Calculated properties

* Mn2ZrO6 (space group C2/m, No. 12): r2SCAN+U energy above the hull (EAH) 76 meV/atom, ρ_calc 5.04 g/cm3